DFT results

AgPS in Pnma, at a pressure of 0.5 GPa / PET-OMat-S (machine-learned potential) / V/N: 21.1 A^3/atom